Within r2SCAN, Ta<sub>3</sub>B<sub>2</sub> [P4/mbm] (species: CH4) is found to have an energy liberated on incorporation of CH<sub>4</sub> of 1.11 eV per molecule and a first-step gravimetric CH<sub>4</sub> capacity of 0.70 %.